## FeHfBr6 [C2/c]
r²SCAN+U+rVV10 results
mean Fe spin moment together with the spin it induces in its surroundings: 4 μ_B